intermediate of the gas-phase ligand exchange NiCp(NO) + AlH3 → NiH(NO) + AlH2Cp, on the singlet surface, new bonds made with the old ones still present by ωB97M-V//ωB97X-D3(BJ) (remark: not checked against measurements; spin-contaminated) → enthalpy at 298 K relative to the separated reactants -39.5 kJ/mol
a-GaZnO (Ga:Zn = 5:1), Ga atom (bonded to 4 O; 3.37 Å from the defect) at an O vacancy (charge 0; the missing O was bonded to 3 Ga; nearest metals Ga at 1.5 Å, Ga at 1.7 Å, Ga at 2.4 Å, Ga at 3.1 Å and Ga at 3.4 Å) by LAK on r2SCAN geometries (remark: such values missed their lab check; a learned potential made the glass) → quadrupole coupling C_Q of ⁷¹Ga -14.3 MHz
GaInZnO4 in R3m, No. 160, Ti at an interstitial site (Ti_i), dopant-favourable growth limit, μ_Ti − μ_Ti(elemental) = -3.92 eV by r2SCAN with HSE06 band edges (remark: a lower state may be missing; an unsure finite-size correction; the guest may have taken a host atom's site; not checked against measurements) → formation energy with Fermi level at valence band top (charge +4) -7.08 eV
a-In–Ga–Zn–O with cation ratio In:Ga:Zn = 1:2:1, In atom (neighbours O at 2.09, 2.10, 2.11, 2.20 and 2.26 Å; nearest metal In at 3.24 Å; 5.76 Å from the defect) at an O vacancy holding one H (charge 0; as H on metal; the missing O was bonded to 2 Ga and 1 Zn; nearest metals Ga at 1.7 Å, Ga at 1.9 Å, Zn at 2.6 Å, Ga at 3.0 Å and Ga at 3.2 Å) by r2SCAN meta-GGA (remark: a learned potential made the glass; it may ionize in a larger cell; this form is never the stable one in HSE06) → net s spin on the atom (in its PAW sphere) 0.007 electrons, net p spin on the atom (in its PAW sphere) 0.002 electrons, net d spin on the atom (in its PAW sphere) 0.001 electrons
ferroelectric orthorhombic HfO2, substitutional Al on the Hf site next to substitutional Ti on the Hf site (AlHf–TiHf), charge 0, spin 1/2, about C1 symmetry, nucleus: Hf with 7 O at 2.06 to 2.32 Å, 3.54 Å from the atom with the most spin by DD-PBE0 on HSE06 geometries (remark: a lower, rearranged state exists; the electron may be partly the host's own; the isotropic part lacks core polarization) → isotropic ¹⁷⁷Hf hyperfine coupling a -4.41 MHz, axial ¹⁷⁷Hf hyperfine coupling b (A∥ = a + 2b) 0.30 MHz
reaction Rh(acac)(cod)* → Rh(acac)* + cod* on Rh(211) precovered with 5.6 Al per nm², 1.78 nm² cell, acac: acetylacetonate, cod: 1,5-cyclooctadiene by harmonic transition-state theory on RPBE//rev-vdW-DF2 (remark: may be too fast, as any rise to the separated fragments isn't counted) → log10 of the reaction probability per collision from the gas (300 °C) -8.9
Ge(100)-(2×1), with one OH and one H on each dimer, and every OH on the same side of the row, gain peak (mostly the antisymmetric C-H stretch of CH3 bonded to N; the lower in wavenumber of 2 such) in the infrared difference spectrum (after less before, reacting groups only, field normal to the surface, 20 cm-1 line width) of the step O-H* + Hf(NMe2)4 → O-Hf(NMe2)3* + HNMe2, 1.3 nm² cell by r2SCAN+rVV10 (remark: the product may have lower forms) → harmonic wavenumber 2971 cm-1
(0001)-oriented wurtzite Al0.67Sc0.33N between shorted (110)-oriented molybdenum electrodes, 8 cation planes thick, ordered alloy with zigzag chains of the rarer cation, bcc Mo strained to fit the film, abrupt single-domain model, with 1/3 N added for each outermost cation at its top interface, polarized away from the top interface by PBEsol with a finer k-mesh on r2SCAN+rVV10 geometries (remark: not checked against measurements; an electrode reconstructed; includes any change in the interface's reconstruction) → energy change from the stoichiometric interface (relative to N2 at 0 K, uncorrected) -1.13 eV per N added
a-In–Ga–Zn–O with cation ratio In:Ga:Zn = 1:4:1, 14 O atoms (those within 4 Å of the defect) at an O vacancy (charge +2; the missing O was bonded to 3 Ga; nearest metals Ga at 2.4 Å, Ga at 2.7 Å, Ga at 2.9 Å, Ga at 3.3 Å and Ga at 3.5 Å) by r2SCAN meta-GGA (remark: not checked against measurements; a learned potential made the glass; without the cell's charged background, about 0.2 eV higher per unit of positive charge) → mean initial-state O 1s binding-energy shift (relative to the same atoms without the defect) 0.08 eV
β-Ga2O3 in C2/m, K on Ga's site, charge +2, spin 2, on the Ga site with 4 O at a mean 1.84 Å, about C1 symmetry, nucleus: O with 3 Ga at 2.00 to 2.04 Å and 1 K at 2.26 Å, 3.79 Å from the atom with the most spin by PBEsol on HSE06 geometries (remark: a lower, rearranged state exists; the ground state is unsure) → isotropic ¹⁷O hyperfine coupling a -5.30 MHz, axial ¹⁷O hyperfine coupling b (A∥ = a + 2b) -20.5 MHz, quadrupole coupling eQVzz/h of ¹⁷O -6.43 MHz, net spin on the atom (in its Voronoi cell) 0.533 electrons
reaction Ir(EtCp)(cod)* + O* → Ir(cod)* + cyclo[C(CH2CH3)(O)CHCHCHCH]* on Ir(211), cod: 1,5-cyclooctadiene by harmonic transition-state theory on optB88-vdW//rev-vdW-DF2 (remark: the same calculation in rev-vdW-DF2 missed its lab check on barriers; the saddle is only one stage's, and another may be higher; the barrier may be far too high, as the path may not begin at the reactant's lowest pose; DFT didn't follow the whole path) → log10 of the backward rate constant in s⁻¹ (300 °C, per site at unit coverages) -11.1
wurtzite ZnO, substitutional Li on the Zn site next to substitutional N on the O site (LiZn–NO), ground-state configuration in each charge state by HSE06 hybrid DFT (remark: not checked against measurements) → relaxation volume (charge -1, Fermi level at the valence band top) -0.6 Å³, relaxation volume (charge -1, Fermi level at the conduction band bottom) -3.2 Å³, slope of the formation energy with tensile biaxial strain in the (001) plane (charge -1, Fermi level at the valence band top) -8 meV/%, slope of the formation energy with tensile strain under uniaxial stress along [100] (charge -1, Fermi level at the valence band top) -2 meV/%
surface reaction SiF3I(a) → SiF3(a) + I(a) on the Si termination of HfSi(210) (unit cell axes b < c < a) by harmonic transition-state theory on rev-vdW-DF2 (remark: this method missed its lab check on barriers) → log10 of the forward rate constant in s⁻¹ (200 °C) 10.6, log10 of the forward rate constant in s⁻¹ (300 °C) 10.9, log10 of the forward rate constant in s⁻¹ (400 °C) 11.1, log10 of the backward rate constant in s⁻¹ (300 °C, per site at unit coverages) -1.5, log10 of the reaction probability per collision from the gas (300 °C) -0.1
a 4-atom Al cluster on bare GaN(10-10), lowest form found, unreacted with the surface by r2SCAN+rVV10 (remark: this method missed its lab check; the intact adatom is only metastable; the program warned about an electronic state) → binding energy per atom against isolated adatoms (positive if bound) 0.59 eV, energy to detach one atom as an isolated adatom 1.09 eV
bare cubic TaN(100), distorted, surface Ta atom (bonded to 5 N, and to N of the adsorbate; 0.5 Å below the adsorbate-free surface's top heavy atom; one of 3 alike) beside intact adsorbed ZrCp(NMe2)3, coverage 0.65 per nm² by PBEsol ΔSCF on r2SCAN+rVV10 geometries (remark: its lab check passed, but had no case like this; the thin slab distorts; the surface is metastable, as it has a lower form; the slab is probably too thin, so it may be 0.4 eV off; its calibration, in a metal, may not carry over) → core-level Ta 4f7/2 binding energy (from the Fermi level, calibrated to one measured line) 23.75 eV
Ru in P63/mmc, No. 194, vacancy-trapped sulfur, S at a site neighboring 9 Ru by r2SCAN meta-GGA → shortest S-Ru distance 2.35 Å, distance of S from the nearest ideal Ru site (a vacated one) 0.49 Å
layered hexagonal BeO doped with 4.17 cat% Zn, held flat, fully relaxed, single Be46Zn2O48 SQS by r2SCAN meta-GGA (remark: not checked against measurements) → lattice constant a 2.707 Å, lattice constant c 5.379 Å
the reaction Ni(CH2CHCH2)(Cp)* → Ni(CH2CCH2)(Cp)* + H* on Si-terminated NiSi2(111) precovered with 5.2 H per nm², 1.15 nm² cell by rev-vdW-DF2 (remark: this method missed its lab check on clean surfaces' barriers; the saddle is mainly another motion than the bond's breaking) → activation barrier from the adsorbed reactant 1.33 eV, energy of the transition state relative to the gas-phase reactant -0.22 eV
gaseous Ni(CO)3(NMe3), name: tricarbonyl(trimethylamine)nickel by G0W0@ωB97X-D3(BJ)//ωB97X-D3(BJ) (remark: not checked against measurements) → binding energy of occupied level 7 (counted from the highest, with levels of like energy grouped) 14.2 eV, binding energy of occupied level 8 (counted from the highest, with levels of like energy grouped) 14.7 eV, binding energy of occupied level 9 (counted from the highest, with levels of like energy grouped) 15.4 eV, binding energy of occupied level 10 (counted from the highest, with levels of like energy grouped) 16.7 eV, binding energy of occupied level 11 (counted from the highest, with levels of like energy grouped) 17.1 eV, binding energy of occupied level 12 (counted from the highest, with levels of like energy grouped) 18.4 eV
gas-phase reaction ScBr3 → ScBr2 + Br by a collision-limit estimate on CCSD(T)//PBE0-D3(BJ) (remark: not checked against measurements; the program warned about an electronic state) → log10 of an upper bound on the high-pressure rate constant in s⁻¹ (200 °C) -33.4
an N vacancy with added H near the interface of Al2O3 on GaN(0001), 1.5 Å into the GaN from interface 1, the Ga face, (0001), of GaN against Al2O3 by HSE06 hybrid DFT (remark: one site in one model; the defect moves or rebonds away from this site; includes a wider rearrangement of the stack; not checked against measurements) → binding energy (positive if bound) relative to a free H atom (charge +1 before and after) 0.28 eV
(10-10)-oriented β-Si3N4 with surface concentrations of 4.5 × 10¹⁴ NH2/cm² and 4.5 × 10¹⁴ NH/cm², surface N atom (bonded to 2 H, and to O of the adsorbate; donating an H bond to N; 0.3 Å above the adsorbate-free surface's top heavy atom) beside reacted O2 (split into O (on Si) and H2NO (with NH2 from the slab, with no bond to the surface)), 0.76 nm⁻² coverage by r2SCAN on r2SCAN+rVV10 geometries (remark: other products may be lower; less sure, as electrons probably drifted into a level that the hole pulls down) → Bader charge of N (with the core hole, counting its charge) -0.67 e
bare Co(0001), ordered monolayer of the phosphonic acid C6H6F9O3P (R-PO(OH)2 → RPO3H* + ½ H2, R = 1H,1H,2H,2H-perfluorohexyl), 3.17 molecules per nm², 1 per cell by rev-vdW-DF2 (remark: not checked against measurements) → reaction energy per molecule (from the uncoated surface and the gas, negative if favourable) -2.00 eV, reaction energy per area (from the uncoated surface and the gas, negative if favourable) -6.3 eV/nm², work function of the uncoated surface 5.23 eV
3C-SiC in F-43m, S on C's site, charge +1, 1 unpaired electron, no free-carrier scattering, 1e20 defects/cm³ by r2SCAN + T-matrix and Boltzmann transport (remark: this method missed its lab check on dopants that give free carriers; the defect's scattering is probably a little low; leaves out scattering by the defect's spin or reorientation; may not be converged in the phonon mesh; sensitive to a small gap between the defect's levels) → lattice thermal conductivity at 200 K 491 W/(m K), lattice thermal conductivity at 400 K 224 W/(m K), lattice thermal conductivity at 600 K 150 W/(m K)
hydroxylated α-cristobalite SiO2(101) with 4.9 single silanols per nm², reaction O-Fe(iPr-amd)* + H2O + H2O → O-Fe(OH)* + HiPr-amd + H2O (co-reactant's ligand exchange; following O-H* + Fe(iPr-amd)2 → O-Fe(iPr-amd)* + HiPr-amd; the grafted Fe is bonded to one O and one OH of the surface; iPr-amd = N,N'-diisopropylacetamidinato), A = 1.63 nm² per surface cell by RPBE//r2SCAN+rVV10 (remark: not checked against measurements) → co-adsorption energy of both molecules before reaction (negative if bound) -0.60 eV, reaction energy (from the separated reactants to the separated products) -0.26 eV, reaction energy (from the separated reactants to the separated products, at the best site found) -0.37 eV, reaction energy (from the separated reactants to the adsorbed products, before desorption) -0.74 eV, desorption energy of both gaseous products 0.48 eV
elementary step CH3CH(CH3)NCCH3* → CH3CH(CH2)NCCH3* + H* at the Co/Si-terminated (110) surface of CoSi2 by rev-vdW-DF2 → C-H distance in the transition state (breaking bond) 1.59 Å, magnitude of the transition state's imaginary frequency (rigid slab) 894 cm-1, net Bader charge on the adsorbate in the transition state -1.14 e, zero-point correction to the forward barrier -0.15 eV
amorphous In2O3, O atom (bonded to 4 In; 2.34 Å from the defect) at interstitial H (charge +1; as a hydroxyl; nearest metals In at 2.5 Å, In at 2.6 Å, In at 2.6 Å, In at 3.0 Å and In at 3.4 Å) by r2SCAN meta-GGA (remark: such values missed their lab check; a learned potential made the glass; the sign means little, as η is near 1) → quadrupole coupling C_Q of ¹⁷O 1.24 MHz, field-gradient asymmetry η 0.99
gas-phase dissociation PMe2(tBu) → PMe2 + tBu by r2SCAN-D4//ωB97X-D3(BJ) (remark: not checked against measurements) → bond dissociation energy at 0 K 2.41 eV
alpha-Al2O3, substitutional Ge on the Al site next to substitutional Hf on the Al site (GeAl–HfAl), ground-state configuration in each charge state by r2SCAN meta-GGA (remark: not checked against measurements) → relaxation volume (charge -1, Fermi level at the valence band top) 23.3 Å³, relaxation volume (charge -1, Fermi level at the conduction band bottom) 15.4 Å³
BeCu in Pm-3m, No. 221, under (110)[1-11] shear, all other stress components relaxed by DFT (PBEsol) → true shear stress (at 1.4% shear strain) 0.67 GPa, true shear stress (at 3.5% shear strain) 1.56 GPa, true shear stress (at 7% shear strain) 2.87 GPa, true shear stress (at 10.5% shear strain) 3.86 GPa, true shear stress (at 14% shear strain) 4.23 GPa, true shear stress (at 17.5% shear strain) 4.77 GPa
AlCl2F(ads) → AlCl2(ads) + F(ads) over F-precovered (11.7 per nm²) Al/Ir-terminated IrAl(110), in-plane cell area 1.02 nm² by RPBE//rev-vdW-DF2 (remark: the layer has a lower arrangement that the search missed; the surface itself rearranges; the layer rearranges into a higher form than its reference, and a lower one may exist; may include a further rebuilding of the surface; any barrier to entering the layer is left out; only an estimate, as no saddle converged) → energy of the transition state relative to the gas-phase reactant 1.21 eV
clean Si(111)-2×2 with adatoms, reaction GeH3SiH3(g) → GeH2SiH3* + H* (dissociative adsorption; GeH2SiH3 goes to the Si adatom and H to the Si rest atom) at an adatom and the nearest rest atom (bare Si and bare Si), 1.54 nm² cell by HSE06-D3(BJ)//r2SCAN+rVV10 (remark: r2SCAN+rVV10 missed its lab check on barriers) → activation barrier (from the adsorbed state) 0.41 eV, transition-state energy (relative to the separated reactants) -0.13 eV, reverse barrier 2.24 eV, overall barrier (largest rise from any state to a later one) 0.41 eV